First-principles data

tetragonal FeNi₅As (space group P4/mmm, #123) / r²SCAN / EFG Vzz (Fe) -0.66 ×10²¹ V/m² / asymmetry parameter of the electric field gradient at Fe 0.00 / EFG Vzz (As) 2.14 ×10²¹ V/m² / asymmetry parameter of the electric field gradient at As 0.00 / As quadrupolar coupling constant CQ (absolute value) 16.1 MHz / highest As NQR frequency 8.06 MHz
monoclinic CsInP₂O₇ (space group P2₁/c, #14) / r²SCAN / EFG Vzz (Cs) -7.10 ×10²¹ V/m² / asymmetry parameter of the electric field gradient at Cs 0.70 / Cs quadrupolar coupling constant CQ (absolute value) 0.589 MHz / highest Cs NQR frequency 0.120 MHz / EFG Vzz (In) -2.40 ×10²¹ V/m² / asymmetry parameter of the electric field gradient at In 0.59
tetragonal BaMg₂AgGe (space group I4mm, #107) / r²SCAN / EFG Vzz (Ba) 8.03 ×10²¹ V/m² / asymmetry parameter of the electric field gradient at Ba 0.00 / Ba quadrupolar coupling constant CQ (absolute value) 45.8 MHz / highest Ba NQR frequency 22.9 MHz / EFG Vzz (Mg) 0.81 ×10²¹ V/m² / asymmetry parameter of the electric field gradient at Mg 0.76
rhombohedral CsCeIn₂Cl₆ (space group R3, #146) / r2SCAN+U / EFG Vzz (Cs) 5.46 ×10²¹ V/m² / asymmetry parameter of the electric field gradient at Cs 0.00 / Cs quadrupolar coupling constant CQ (absolute value) 0.453 MHz / highest Cs NQR frequency 0.097 MHz
orthorhombic CsLuZnTeSe₂ (space group Cmcm, #63) / r2SCAN+rVV10 / EFG Vzz (Cs) -4.42 ×10²¹ V/m² / asymmetry parameter of the electric field gradient at Cs 0.93 / Cs quadrupolar coupling constant CQ (absolute value) 0.366 MHz / highest Cs NQR frequency 0.071 MHz / EFG Vzz (Lu) 11.9 ×10²¹ V/m² / asymmetry parameter of the electric field gradient at Lu 0.32
K3LuIr2O9 (space group P63/mmc) / r²SCAN / EFG Vzz (Lu) 6.10 ×10²¹ V/m² / asymmetry parameter of the electric field gradient at Lu 0.00 / Lu quadrupolar coupling constant CQ (absolute value) 515 MHz / highest Lu NQR frequency 110 MHz
Cs2ZrAs2O6 (space group P-3m1) / r²SCAN / EFG Vzz (O) 8.47 ×10²¹ V/m² / asymmetry parameter of the electric field gradient at O 0.08 / O quadrupolar coupling constant CQ (absolute value) 5.25 MHz / highest O NQR frequency 1.57 MHz
hexagonal MgTa₂B₆ (space group P6/mmm, #191) / r²SCAN / EFG Vzz (Mg) 0.28 ×10²¹ V/m² / asymmetry parameter of the electric field gradient at Mg 0.00 / Mg quadrupolar coupling constant CQ (absolute value) 1.34 MHz / highest Mg NQR frequency 0.401 MHz / EFG Vzz (Ta) 11.4 ×10²¹ V/m² / asymmetry parameter of the electric field gradient at Ta 0.00
orthorhombic Sr₃Pd₂Ag₂Ge₄ (space group Immm, #71) / r²SCAN / EFG Vzz (Pd) 5.16 ×10²¹ V/m² / asymmetry parameter of the electric field gradient at Pd 0.02 / Pd quadrupolar coupling constant CQ (absolute value) 82.3 MHz / highest Pd NQR frequency 24.7 MHz / EFG Vzz (Ag) 14.6 ×10²¹ V/m² / asymmetry parameter of the electric field gradient at Ag 0.21
tetragonal LaAgInGa₂ (space group I4̄m2, #119) / r²SCAN / EFG Vzz (In) -8.06 ×10²¹ V/m² / asymmetry parameter of the electric field gradient at In 0.00 / In quadrupolar coupling constant CQ (absolute value) 150 MHz / highest In NQR frequency 25.1 MHz / EFG Vzz (Ga) -1.23 ×10²¹ V/m² / asymmetry parameter of the electric field gradient at Ga 0.10
hexagonal Nb₄C₂BiAs (space group P6̄m2, #187) / r²SCAN / EFG Vzz (C) 0.32 ×10²¹ V/m² / asymmetry parameter of the electric field gradient at C 0.00 / EFG Vzz (Bi) -43.5 ×10²¹ V/m² / asymmetry parameter of the electric field gradient at Bi 0.00 / Bi quadrupolar coupling constant CQ (absolute value) 444 MHz / highest Bi NQR frequency 74.0 MHz
monoclinic Mg₂BN₂Br (space group C2/c, #15) / r²SCAN / EFG Vzz (Br) 9.95 ×10²¹ V/m² / asymmetry parameter of the electric field gradient at Br 0.94 / Br quadrupolar coupling constant CQ (absolute value) 74.3 MHz / highest Br NQR frequency 42.2 MHz
Rb4LiNp3O12 (space group I4/mmm) / r2SCAN+U / EFG Vzz (Rb) 1.42 ×10²¹ V/m² / asymmetry parameter of the electric field gradient at Rb 0.01 / Rb quadrupolar coupling constant CQ (absolute value) 4.58 MHz / highest Rb NQR frequency 2.29 MHz / EFG Vzz (Li) 0.014 ×10²¹ V/m² / asymmetry parameter of the electric field gradient at Li 0.00
Fe3Si (space group Immm) / r²SCAN / EFG Vzz (Si) 1.39 ×10²¹ V/m² / asymmetry parameter of the electric field gradient at Si 0.34
monoclinic Sb₃TeS₆ (space group P2₁/m, #11) / r2SCAN+rVV10 / EFG Vzz (Te) -62.9 ×10²¹ V/m² / asymmetry parameter of the electric field gradient at Te 0.14
orthorhombic Sr₅In₂As₆ (space group Pbam, #55) / r2SCAN+rVV10 / EFG Vzz (In) 11.2 ×10²¹ V/m² / asymmetry parameter of the electric field gradient at In 0.09 / In quadrupolar coupling constant CQ (absolute value) 209 MHz / highest In NQR frequency 34.8 MHz